DFT results

bare monoclinic ZrO2(-111), reaction ZnEt* → Zn* + Et* (further dissociation; following ZnEt2 → ZnEt* + Et*; the grafted Zn is bonded to one O of the surface), 1.33 nm² cell by ωB97M-V//r2SCAN+rVV10 (remark: not checked against measurements) -> Δ$_r$E 2.17 eV
monoclinic gallium(III) oxide, Mg-on-Ga substitution, charge -1, at a 6-fold site of Ga, Cs symmetry, atom: the defect's Mg, with 6 O as neighbours by PBEsol at r2SCAN's lattice -> largest wavenumber from the one-atom partial Hessian (rest of the lattice frozen) 387 cm^-1
reaction ScCp2Cl* → Sc(cyclo[CCHCHCHCH])CpCl* + H* on Al/Sc-terminated Al3Sc(111) precovered with 3.4 CH3CH(CH2)CH3 per nm², slab cell with a surface area of 2.03 nm² by optB88-vdW//rev-vdW-DF2 (remark: the same calculation in rev-vdW-DF2 missed its lab check on clean surfaces' barriers) -> intrinsic activation energy of the surface step, from the adsorbed reactant 1.66 eV, E$_a$,app (from the gas-phase reactant) 0.87 eV
the reaction Ti(CH3CH(CH3)O)4* → Ti(CH3CH(CH3)O)3* + CH3CH(CH3)O* on Si-terminated C54-TiSi2(111) precovered with 4.4 I per nm², 1.82 nm² cell by harmonic transition-state theory on r2SCAN+rVV10//rev-vdW-DF2 (remark: the same calculation in rev-vdW-DF2 missed its lab check on clean surfaces' barriers; the surface itself rearranges; the layer rearranges into a higher form than its reference, and a lower one may exist; any barrier to entering the layer is left out; only an estimate, as no saddle converged; may be too fast, as any rise to the separated fragments isn't counted) -> log10 of the reactive sticking coefficient at 300 °C, neglecting site blocking by the layer -10.2
ZB indium phosphide, C-on-In substitution, relaxed off-site C configuration, -1 charge state by HSE06 (remark: rough, as its electronic state depends on the k-points) -> length of each of the 3 shortest C–P contacts, counting neighbors of C and of its unrelaxed position 1.83 Å, C–P bond-stretching force constant k (3 closest P among the neighbours of C and of its original site) 10.4 eV/Å², 4th shortest C···P contact distance among P atoms adjacent to C or to its initial position 3.27 Å, C–P stretching force constant for the 4th nearest P among the neighbors of C and of its initial site 0.4 eV/Å²
α-cristobalite SiO$_2$(101) surface with 4.9 single silanol groups per nm², band of the Zn-O stretch of OH bonded to Zn (mixed with the Zn-O stretch of O bonded to Si and Zn; one mode per cell) at the reacting site before the step Zn-O-H* + HfCl4 → Zn-O-HfCl3* + HCl (earlier: ZnMe2 binds at O-H and loses Me as CH4, then H2O replaces the grafted group's Me with OH, releasing CH4), 1.6 nm² per periodic cell by rev-vdW-DF2 -> mean length of the bonds involved in the stretch 1.813 Å
clean Si(111)-2×2 with adatoms, reaction Si3H8(g) → SiH(SiH3)2* + H* (dissociative adsorption; SiH(SiH3)2 goes to the Si adatom and H to the Si rest atom) at an adatom and the nearest rest atom (bare Si and bare Si), 1.54 nm² cell by RPBE//r2SCAN+rVV10 (remark: not checked against measurements) -> energy change on reactant adsorption (adsorbed minus separated) 0.23 eV, E$_{rxn}$ of the product vs. separated reactants -1.41 eV
amorphous oxide with a metal composition of In:Ga:Zn = 1:1:4, Zn atom (with a share of the trapped electrons; neighbours O at 1.97, 2.09 and 2.11 Å; nearest metal Zn at 2.42 Å; 1.53 Å from the defect) at an O vacancy with one H 4.2 Å away (charge -1; as H on metal; the missing O was bonded to 4 Zn; the metals nearest to the vacant site are Zn at 1.5 Å, Zn at 1.7 Å, In at 2.1 Å, Zn at 2.7 Å and Zn at 3.3 Å) by LAK on r2SCAN geometries (remark: such values missed their lab check; a learned potential made the glass; it may ionize in a larger cell; metals trap two of the electrons, and in HSE06 such forms are almost never as stable as charge +1) -> C_Q (e²qQ/h) of ⁶⁷Zn 13.8 MHz, EFG asymmetry parameter η 0.65
amorphous oxide with a metal composition of In:Ga:Zn = 3:1:2, O atom (bonded to 4 In and 1 Zn; to 3 In and 1 Zn without the defect; 3.17 Å from the defect) at an O vacancy (charge +2; the missing O was bonded to 4 In; nearest metals In at 2.3 Å, In at 2.4 Å, In at 2.5 Å, In at 2.6 Å and Ga at 3.5 Å) by r2SCAN (remark: not checked against measurements; a learned potential made the glass; without the cell's charged background, about 0.2 eV higher per unit of positive charge; with the core hole its sign may differ) -> O 1s XPS binding energy shift (initial-state approximation) referenced to the mean of all O sites in the defect-free film -0.04 eV, defect-induced initial-state shift in the O 1s binding energy of the same atom 0.11 eV
sphalerite-type cadmium telluride, Os-on-Cd substitution, spin magnetic moments of 0 and 1 μB in charge states +2 and +1, respectively by HSE06 -> configuration-coordinate difference ΔQ between the q = +2 and q = +1 equilibrium geometries 5.53 amu^½ Å, largest shift in atomic position between the relaxed +2 and +1 charge states 0.18 Å
NF$_3$ adsorbate on the (110) face of fluorinated rutile SnO$_2$, 4.7 terminal F/nm² and 4.7 bridging F/nm², molecularly adsorbed at 0.78 per nm² by RPBE-D3//r2SCAN+rVV10 (remark: not checked against measurements; depends on the slab's thickness) -> E$_{ads}$ (negative for stable adsorption) -0.10 eV
aqueous conversion of [Hf(C9H6NO)(OH)(H2O)5]²⁺ (dodecahedral, singlet, ligand bound by 1 phenolic O and 1 ring N) to [Hf(C9H7NO)(OH)2(H2O)4]²⁺ (capped trigonal prismatic, singlet, ligand bound by 1 phenolic O, protonated at ring N), balanced by liquid water; ligand, in any protonation state: 8-hydroxyquinolinate by PBE0-D3(BJ)/SMD//B3LYP-D4 with no outer waters (remark: not checked against measurements) -> standard-state Gibbs free energy change (25 °C) -5.4 kJ mol⁻¹
reconstructed a-Al$_2$O$_3$ surface with OH, further modified with 0.9 HCl per nm², recoil ejection of Cl from the surface, primary knock-on atom Cl, 0.34 Å deeper than the outermost atom, 1 Cl–Al bond to the slab, directed along the normal toward vacuum, 1.11 nm² cell, 0 K by PBEsol on r2SCAN geometries (remark: not checked against measurements; a learned potential made the glass) -> energy cost of removing a neutral chlorine atom with all atomic positions fixed 5.51 eV
ordered GeSe$_{0.75}$S$_{0.25}$ (space group P-1, no. 2), Sb-on-Se substitution, chemically ordered alloy, 2i site, 3 Ge neighbors, mean bond length 2.57 Å by r2SCAN+rVV10 with HSE06 band edges (remark: this method missed its lab check) -> (0/-1) level relative to the valence band maximum 0.21 eV, (0/-1) level's depth below the conduction band minimum 1.25 eV
monoclinic hafnia (space group P2$_1$/c, no. 14), Mg-on-Hf substitution adjacent to a Nb-on-Hf substitution, global-minimum configuration found for each charge state by DD-r2SCAN (remark: its two charges lie on unlike sites or axes; not checked against measurements) -> (-1/-2) level relative to the valence band maximum 4.69 eV, pressure coefficient of ε(-1/-2) − E$_V$ 32 meV/GPa, pressure coefficient of the depth of the (-1/-2) charge transition level below the conduction band edge -24 meV/GPa
Ni(CO)$_4$* → Ni(CO)$_3$* + CO* on Si-terminated NiSi$_2$(111) with 5.2 CH$_3$ nm⁻² preadsorbed, slab cell with a surface area of 1.15 nm² by harmonic transition-state theory on rev-vdW-DF2 (remark: this method missed its lab check on clean surfaces' barriers; any barrier to entering the layer is left out; may be too fast, as any rise to the separated fragments isn't counted) -> log10 of the reactive sticking coefficient at 300 °C, neglecting site blocking by the layer -7.0
a single Cr adatom on Ru(10-10) by r2SCAN+rVV10 (remark: this method missed its lab check on barriers; the slab's magnetism may be an artefact) -> lowest-barrier direction's hop activation energy 0.154 eV, hopping barrier in the direction with the second-lowest diffusion barrier 1.022 eV
rutile germania, As-on-Ge substitution adjacent to an O vacancy defect, charge 0, spin 1/2, about Cs symmetry, nucleus: O with 2 Ge at 1.82 to 1.86 Å and 1 As at 1.99 Å, 4.59 Å from the atom with the most spin by r2SCAN on HSE06 geometries (remark: this charge is never the stable one; in a test radical the isotropic part was over 25% off the all-electron value) -> a$_{iso}$(¹⁷O) -39.2 MHz, anisotropic ¹⁷O hyperfine coupling constant b (A∥ = a + 2b) -7.26 MHz
V-doped β-Ga$_2$O$_3$ (C2/m, 1.67% of Ga sites substituted, 6.3×10²⁰ cm⁻³), ordered array of neutral impurities, 6 nearest-neighbor O, pure host's r2SCAN lattice, spin-orbit coupling neglected by r2SCAN (remark: not checked against measurements) -> V contribution to the conduction band minimum 0.5 %, CBM exchange splitting ΔE$_{ex}$ (minority − majority) 0.006 eV
TiN(111)/o-Hf$_{0.5}$Zr$_{0.5}$O$_2$/TiN(111) heterostructure with extra O at an areal density of 5.6 nm⁻², N atom (bonded to 6 Ti at 2.13 to 2.17 Å; 3.0 Å from the defect's centre; 3.5 Å into the electrode from the electrode's outer plane that the polarization points away from) at an N vacancy (3.5 Å into the electrode from the electrode's outer plane that the polarization points towards) in a stack by r2SCAN ΔSCF (remark: atoms' shifts narrowly missed their lab check; one small model of the interface; the oxide has a head-to-head domain wall) -> N 1s XPS peak position in binding energy (E$_F$ = 0, calibrated to one measured peak) 397.02 eV, N 1s XPS chemical shift from the mean line of the electrode interior in the defect-free stack 0.04 eV
In on S's site in free-standing monolayer 1T-HfS2 by r2SCAN+rVV10 (remark: depends on the cell's size; a lower bound, as the guest's own compounds aren't counted; not checked against measurements) -> zero-charge defect formation energy, hafnium-rich growth conditions, solid In as reference phase 1.57 eV, zero-charge defect formation energy, sulfur-rich growth conditions, solid In as reference phase 4.17 eV
polar orthorhombic (Pca21) Hf$_{0.5}$Zr$_{0.5}$O$_2$ with Ba on 3.12% of the cation sites and Ta on 6.25% of the cation sites, zero stress, single Zr$_{15}$Hf$_{14}$Ta$_2$BaO$_{64}$ SQS, homogeneous polarization switching via the tetragonal phase by r2SCAN (remark: the same calculation in r2SCAN+rVV10 missed its lab check; real films switch at far lower fields) -> homogeneous-switching coercive field from the path's steepest slope, forward 10.8 MV/cm, theoretical intrinsic coercivity from the steepest slope of the polarization-reversal path, backward 10.2 MV/cm
interstitial H in amorphous Sn-Zn-O with an Sn/Zn atomic ratio of 1/1, average over samples by HSE06 (relaxed in HSE06) (remark: a learned potential made the glass; the activation energy is too high, to judge by measurements on In-Ga-Zn oxides) -> percolation threshold energy for long-range hopping above the most stable site, charge state +1 1.27 eV
an In vacancy with added 3 H near the interface of amorphous HfO2 on amorphous In2O3, 3.0 Å into the amorphous In2O3 from interface 1 by HISS (remark: one site in one model; a metastable level in HSE06; includes a wider rearrangement of the stack; the same calculation in HSE06 missed its lab check) -> E$_t$ − E$_v$ (+4/+3), a-In$_2$O$_3$ 1.15 eV
the reaction CCCH2CH2C(O)O* → CCCH2CHC(O)O* + H* on Ir(100) by r2SCAN+rVV10//rev-vdW-DF2 (remark: not checked against measurements) -> Δ$_r$E for separately adsorbed species -0.16 eV
amorphous oxide with a metal composition of In:Ga:Zn = 1:2:1, In atom (bonded to 5 O; 3.98 Å from the defect) at an O vacancy with one H 3.9 Å away (charge -1; as H on metal; the missing O was bonded to 2 Ga and 1 Zn; the metals nearest to the vacant site are Ga at 1.3 Å, Ga at 2.1 Å, In at 2.1 Å, Ga at 3.3 Å and Ga at 3.4 Å) by HSE06 on r2SCAN geometries (remark: such values missed their lab check, which had only other elements; a learned potential made the glass; metals trap two of the electrons, and in HSE06 such forms are almost never as stable as charge +1; the sign means little, as η is near 1) -> ¹¹⁵In C_Q -80 MHz
amorphous InGaZnO4, O atom (neighbours Zn at 2.02 Å (which has 4 O), In at 2.15 Å (4 O), In at 2.27 Å (6 O), In at 2.32 Å (3 O); 4.35 Å from the defect) at an O vacancy holding one H (charge 0; as H on metal; the missing O was bonded to 3 In and 1 Zn; nearest metals Zn at 1.8 Å, In at 2.2 Å, In at 2.4 Å, In at 2.4 Å and Ga at 3.7 Å) by LAK on r2SCAN geometries (remark: not checked against measurements; a learned potential made the glass; it may ionize in a larger cell; this form is never the stable one in HSE06) -> ¹⁷O a$_{iso}$ -78.0 MHz, principal ¹⁷O hyperfine coupling constant of smallest magnitude -70.0 MHz, ¹⁷O hyperfine tensor eigenvalue of second-largest magnitude -70.0 MHz, ¹⁷O hyperfine principal value (largest in magnitude) -95.0 MHz
polar orthorhombic Hf$_{0.75}$Zr$_{0.25}$O$_2$ with Ge substituting for 6.25% of the cations, stress-free, single Hf$_{23}$Zr$_7$Ge$_2$O$_{64}$ special quasirandom structure, collective polarization reversal through the Pbcm intermediate with oxygen crossing the cation planes by r2SCAN+rVV10 (remark: not checked against measurements) -> transition-state energy for polarization switching, relative to the initial polar state 165.9 meV per formula unit, E$_{reversed}$ − E$_{initial}$ (dopants fixed in place) -0.1 meV per formula unit, spontaneous polarization P$_s$ (half the switched charge along c) 77.3 μC/cm²
amorphous oxide with a metal composition of In:Ga:Zn = 4:2:3, O atom (bonded to 3 In; 2.72 Å from the defect) at interstitial H (charge -1; as a hydroxyl; nearest metals Zn at 2.4 Å, In at 2.7 Å, In at 2.8 Å, In at 2.8 Å and Ga at 3.4 Å) by r2SCAN (remark: such values missed their lab check; a learned potential made the glass; it may ionize in a larger cell; metals trap two of the electrons, and in HSE06 such forms are almost never as stable as charge +1; includes a lasting rearrangement of the glass) -> ¹⁷O C_Q 6.11 MHz, EFG asymmetry parameter η 0.48
layered hexagonal (held flat) GaN with Zn on 12.5% of the cation sites and W on 4.17% of the cation sites, stress-free, one quasi-random Ga40Zn6W2N48 cell by r2SCAN+rVV10 -> mean q$_B$(Ga) 1.70 e, mean q$_B$(Zn) 1.14 e, mean q$_B$(W) 2.51 e, mean q$_B$(N) -1.66 e
interstitial O in amorphous In-Ga oxide (In:Ga = 1:2), charge -1, with O bonded to Ga at 1.95 Å, Ga at 2.10 Å, In at 2.28 Å by r2SCAN (remark: a learned potential made the glass) -> Bader charge of that O -0.87 e
P at the Σ5 symmetric tilt grain boundary with [001] tilt axis and (210) GB plane in bcc W, preferred segregation site, areal solute density 1/0.90 nm⁻² by r2SCAN -> shortest P-W distance from the solute 2.47 Å, P solute charge from Bader analysis -1.30 e, Voronoi cell volume of the P solute 12.9 Å³